Simulation summary

1. ScAl5N6 (R3), neutral Al vacancy (site 2 of 3), 24-atom cell: rev-vdW-DF2 total magnetic moment per cell 3.001 Bohr magnetons, highest spin magnetic moment among all atomic sites 0.509 Bohr magnetons
2. HgZnSSe (P3m1), Cu_Zn center, 1 in 9: LDA (remark: doubtful) total magnetic moment per cell 0.134 Bohr magnetons, highest spin magnetic moment among all atomic sites 0.033 Bohr magnetons
3. InAl₃N₄ (Cm), neutral V_Al center (site 1 of 3), 32-atom cell: PBE (remark: doubtful: the moment doesn't fit the electron count, so bands are partly filled on this k-mesh) total magnetic moment per cell 2.07 Bohr magnetons, highest spin magnetic moment among all atomic sites 0.630 Bohr magnetons
4. SiGe (P1), neutral Ge vacancy (site 2 of 5), 30-atom cell: LDA (remark: doubtful: a label or description may not fit the structure that was computed) total magnetic moment per cell 0.002 Bohr magnetons, highest spin magnetic moment among all atomic sites 0.000 Bohr magnetons
5. Al₃PAs₂ (P3m1), S_P center, 1 in 4: r²SCAN (remark: doubtful) total magnetic moment per cell 0.106 Bohr magnetons, highest spin magnetic moment among all atomic sites 0.004 Bohr magnetons
6. ZrTi₃O₈ (Cmmm), neutral V_Zr center, 48-atom cell: PBE (remark: doubtful: the moment doesn't fit the electron count, so bands are partly filled on this k-mesh) total magnetic moment per cell 2.906 Bohr magnetons, highest spin magnetic moment among all atomic sites 0.336 Bohr magnetons
7. WMoS₄ (P3̄m1), Nb_W center, 1 in 6: LDA (remark: doubtful) total magnetic moment per cell 0.117 Bohr magnetons, highest spin magnetic moment among all atomic sites 0.023 Bohr magnetons
8. wurtzite AlN (P63mc), Ge substituting for N, under +2.4% of biaxial strain in the (0001) plane, 1 in 24: PBEsol+D3 total magnetic moment per cell 1 Bohr magnetons, highest spin magnetic moment among all atomic sites 0.403 Bohr magnetons
9. Mo2S3Se (P3m1), neutral S-on-Mo antisite (next to 6 S), 24-atom cell: revTPSS (remark: doubtful: the moment doesn't fit the electron count, so bands are partly filled on this k-mesh) total magnetic moment per cell 0.919 Bohr magnetons, highest spin magnetic moment among all atomic sites 0.163 Bohr magnetons
10. Ga5AlP3As3 (P1), neutral Al-on-P antisite (site 3 of 3), 36-atom cell: PBE total magnetic moment per cell 0.000 Bohr magnetons, highest spin magnetic moment among all atomic sites 0.000 Bohr magnetons
11. Cd₂Zn₃S₅ (Cm), neutral V_Zn center (site 3 of 3), 30-atom cell: PBEsol (remark: doubtful: the moment doesn't fit the electron count, so bands are partly filled on this k-mesh) total magnetic moment per cell 0.862 Bohr magnetons, highest spin magnetic moment among all atomic sites 0.080 Bohr magnetons
12. rocksalt LiCl (Fm3̄m), S_Cl center, 1 in 27: PBE+D3 total magnetic moment per cell 1 Bohr magnetons, highest spin magnetic moment among all atomic sites 0.695 Bohr magnetons
13. In2GaAl3N6 (P3m1), Hg substituting for Al (site 2 of 3), 1 in 9: LDA (remark: doubtful) total magnetic moment per cell 0.414 Bohr magnetons, highest spin magnetic moment among all atomic sites 0.030 Bohr magnetons
14. MgTiN2 (Pnma), V substituting for Ti, 25% V: PBE (remark: doubtful: the moment doesn't fit the electron count, so bands are partly filled on this k-mesh) total magnetic moment per cell 0.792 Bohr magnetons, highest spin magnetic moment among all atomic sites 0.537 Bohr magnetons
15. WMoTe4 (Pmma), neutral Te-on-Mo antisite, 24-atom cell: LDA (remark: doubtful) total magnetic moment per cell 0.196 Bohr magnetons, highest spin magnetic moment among all atomic sites 0.092 Bohr magnetons
16. NaFeO2 (C2/m), neutral Fe vacancy, 32-atom cell: BLYP (remark: doubtful: the moment doesn't fit the electron count, so bands are partly filled on this k-mesh) total magnetic moment per cell 9.106 Bohr magnetons, highest spin magnetic moment among all atomic sites 3.482 Bohr magnetons